formula & symmetry & method & volume [Å³ per atom] \\
\hline
trigonal Hf2SSe3 & P3m1 & MACE-MPA-0+D3(BJ) (machine-learned potential) & 23.3 \\